Sc3GaO (P63/mmc, No. 194), In_Ga defect, 1 in every 6 substituted / PBEsol / substitution energy E_sub: 0.18 eV
TaMo2S6, V_S (q = 0) defect (next to 2 Mo and 1 Ta) in a sheet, 27-atom simulation cell / HISS / work function: 6.01 eV